Simulation summary

## pyrrole adsorbed on β-Si3N4(0001) with 6.0 F and 6.0 NH per nm², coverage 0.67 per nm², intact
r2SCAN+rVV10 results
surface deformation energy: 0.02 eV
deformation energy of the adsorbate: 0.01 eV
interaction energy of adsorbate and substrate frozen in their adsorbed geometries: -0.49 eV
nonlocal dispersion contribution to the adsorption energy: -0.25 eV